Computed values

aqueous oxidation of the Ge-Si bond of Ge(OH)2-Si on an edge of a ten-atom cage cut from silicon and capped with H, as on a (100) face, with Si elsewhere (a cluster model of SiGe) by HO2⁻, explicit solvation by 3 extra waters, 1 molar etchant, oxidation in more than one elementary step by ωB97M-V/SMD//B3LYP-D4 (remark: this method missed its lab check) -> complexation free energy at 25 °C (reactant complex minus separated reactants) 1.5 kJ/mol, G(TS1) − G(separated reactants) for Si–O formation at 25 °C 24.5 kJ/mol, G_rel (intermediate, scissile bond intact, 25 °C, zero at separated reactants) -12.7 kJ/mol, Gibbs energy of the second transition state relative to the separated reactants (Ge-O forms, Ge-Si breaks and O-O breaks, 25 °C) 19.6 kJ/mol, G_rel of the product complex (25 °C, reference: infinitely separated reactants) -426.2 kJ/mol
amorphous Si3N4 with 4.3 NH2 and 4.3 NH per nm², band of the symmetric N-H stretch of hydrogen-bonded NH2 bonded to Si (mixed with the antisymmetric N-H stretch of weakly hydrogen-bonded NH2 bonded to Si; one mode per cell) at the reacting site before the step N-H* + HfCl4 → N-HfCl3* + HCl, 1.2 nm² cell by rev-vdW-DF2 (remark: not checked against measurements; one small patch, and a learned potential made the glass) -> per-cell infrared absorption intensity for light polarized normal to the surface 0.6 km/mol
gas-phase addition W((CH3)3CN)2(N(CH3)2)2 + H2 → WH((CH3)3CNH)((CH3)3CN)(N(CH3)2)2 by ωB97X-D3(BJ) -> entropy of the singlet transition state relative to the separated reactants at 298 K and 1 bar -130.0 J/(mol K), vibrational zero-point component of Δ‡H on the singlet PES referenced to the separated reactants 10.8 kJ/mol
bond scission in HfI4* yielding HfI3* + I* on Si-terminated HfSi(210) (axes chosen so that b < c < a) by optB88-vdW//rev-vdW-DF2 (remark: this method puts whole depositions too far uphill) -> ΔrE for separately adsorbed species 0.04 eV
pristine TiN(100), ordered monolayer of the alkyne C20H38 (R-C≡CH → RCC* + ½ H2, R = octadecyl), molecular coverage 4.48 nm⁻², 2 per periodic cell by r2SCAN+rVV10 on rev-vdW-DF2 geometries (remark: not checked against measurements) -> average reaction energy per adsorbate (uncoated surface and gas as reference, negative = favourable) -1.96 eV, work function of the bare surface 2.78 eV
Ru (space group P63/mmc), pair of fluorine atoms substituting for ruthenium in off-center positions, supercell of 96 sites, the two F 2.34 Å apart on sites 2.65 Å apart, no host atom adjacent to both, 2 Ru around one and 3 around the other by r²SCAN -> F displacement from the ideal lattice site (smaller of 2 distinct values) 0.79 angstrom, distance of fluorine from its nominal lattice position (greatest of 2 distinct values) 1.02 angstrom
LaAlO3 glass, one N2 molecule, at one cell's bottleneck, in a ring of 2 Al, 2 La and 4 O atoms, centred 1.66 Å from the nearest atom of the undisturbed glass, closest contact N to O 2.46 Å by PBE0-D3(BJ) on r2SCAN+rVV10 geometries (remark: not checked against measurements; a learned potential made the glass; bonds of the glass change; a lower path may be missing) -> Ea for permeation (highest transition state on the easiest route through the glass vs. the free gas) 3.46 eV, diffusion energy barrier ΔE_diff (top of the easiest pathway through the glass, with the lowest-energy site as zero) 2.36 eV
rutile SnO2 (space group P42/mnm), Ga_Sn-H_i complex, charge +1, spin 1/2, about C1 symmetry, nucleus: Sn with 6 O at 2.06 to 2.08 Å, 4.67 Å from the atom with the most spin by r2SCAN on HSE06 geometries -> net spin within the atom's Voronoi cell -0.001 electrons
fluorinated ZnO(10-10) (wurtzite) with F at 11.9 per nm², Mo atom (bonded to 6 F, and to O of the surface) of intact adsorbed MoF6, adsorbed at an areal density of 0.75/nm² by r2SCAN on r2SCAN+rVV10 geometries (remark: the surface is metastable, as it has a lower form; partly dissociated, with a bond stretched by over 18%; at best metastable, as a reacted form is lower; a bond of the surface opens; less sure, as electrons probably drifted into a level that the hole pulls down) -> Bader charge on core-ionised Mo, counting the hole's positive charge 2.71 e, increase in the adsorbate's Bader electron population with the core hole (an overestimate of the charge transfer) 0.73
solution-phase reaction HCl + Se(GeH3)(GeH2OH) → SeH(GeH3) + GeH2Cl(OH) (solvent: water), in pure water, 1 M undissociated molecules, continuum solvation only by r2SCAN-D4/SMD//B3LYP-D4 (remark: checked against only a few measurements) -> Gibbs free energy of reaction at 25 °C -23.2 kJ/mol
a-InGaZnO4 obtained at a quenching rate of 3 K ps⁻¹, Ga atom (bonded to 5 O; to 4 O without the defect; 2.50 Å from the defect) at an O vacancy (charge +2; the missing O was bonded to 2 In and 1 Ga; nearest metals In at 2.0 Å, Ga at 2.1 Å, Ga at 2.5 Å, In at 2.7 Å and Ga at 3.3 Å) by r²SCAN (remark: not checked against measurements; a learned potential made the glass; without the cell's charged background, about 0.2 eV higher per unit of positive charge; with the core hole its sign may differ) -> initial-state ΔBE(Ga 1s) vs. the Ga mean in the defect-free film 0.25 eV, change in the atom's initial-state Ga 1s binding energy on introducing the defect 0.00 eV
zinc blende GaAs, Ag_Ga, charge -1, spin 1/2, about C1 symmetry, nucleus: As with 3 Ga at 2.40 to 2.44 Å and 1 Ag at 2.51 Å, 4.06 Å from the atom with the most spin by DD-PBE0 on HSE06 geometries (remark: sensitive to the k-mesh) -> ⁷⁵As nuclear quadrupole coupling constant -65.1 MHz, net spin within the atom's Voronoi cell 0.086 electrons
ordered Hf0.5Zr0.5O2 (space group Pc), La_Hf-N_O complex, polar orthorhombic phase, Hf and Zr in alternate (001) planes, charge +1, spin 1/2, on the O site with 2 Hf and 2 Zr at a mean 2.19 Å, about C1 symmetry, nucleus: La with 7 O at 2.27 to 2.77 Å and 1 N at 2.64 Å, part of the defect, 2.64 Å from the atom with the most spin by DD-PBE0 on HSE06 geometries (remark: this charge is never the stable one; the isotropic part lacks core polarization) -> isotropic hyperfine constant a_iso of ¹³⁹La -8.96 MHz, anisotropic HF constant b of ¹³⁹La (defined by A∥ = a + 2b) -2.51 MHz
the aqueous equilibrium [Pt(H2O)4]²⁺ + Br⁻ ⇌ [PtBr(H2O)3]⁺ + H2O by ωB97M-V/SMD//B3LYP-D4 with no outer waters (remark: this method missed its lab check; the method's mean absolute error on like measurements is 9.3 log units) -> log K for binding at 25 °C 15.7, standard Gibbs free energy of reaction at 25 °C -89.4 kJ/mol
SiO2 layer on the (001) surface of silicon, Si atom (bonded to 1 S at 2.18 Å and 3 Si at 2.33 to 2.41 Å; bonded to the added S; 0.8 Å into the Si from the interface) at a Si dangling bond (backed by three Si, a model of the Pb1 centre) with added S (charge +1; at the interface) in a stack by HSE06 ΔSCF (remark: atoms' shifts narrowly missed their lab check; one small model of the interface; the frozen core made Si's shifts 12% too large in test molecules) -> Si 2p XPS chemical shift from the mean binding energy inside the defect-free silicon 0.89 eV
homogeneous gas-phase protolytic reaction between Pt(CH3)I(CO)2 and HI producing PtI2(CO)2 and CH4 by CCSD(T)//ωB97X-D3(BJ) (remark: the same calculation in ωB97M-V missed its lab check on activation energies; its basis overbinds saddles with such heavy atoms, so the barrier is probably too low) -> singlet TS enthalpy relative to isolated reactants (T = 298 K) 87.9 kJ/mol